First-principles data

compound & space group & case & theory & peak n-type ZT at 900 K with the lattice thermal conductivity scaled from 300 K \\
\hline
LiMoO$_{2}$ & P$\bar{1}$, no. 2 & temperature: 300 & derived from AMSET without the carriers' screening of phonons (r2SCAN's bands fitted to HSE06's, with spin-orbit coupling), and from the phonons' Boltzmann equation (r2SCAN) & 0.56 \\
BiInSnGeTe6 & P-3 & temperature: 900, bands: hse06, carriers: electrons, doping: 19 & derived from AMSET without the carriers' screening of phonons (r2SCAN's bands fitted to HSE06's, with spin-orbit coupling), and from the phonons' Boltzmann equation (r2SCAN+rVV10) & 1.46 \\